First-principles data

PBEsol on HSE06 geometries predicts that zinc on a lattice site (Zn_Si) in Si (charge -1, spin 1/2, about Cs symmetry, nucleus: Si with 3 Si at 2.34 to 2.35 Å and 1 Zn at 2.50 Å, with the most spin) has a Voronoi spin population of the atom of 0.202 electrons.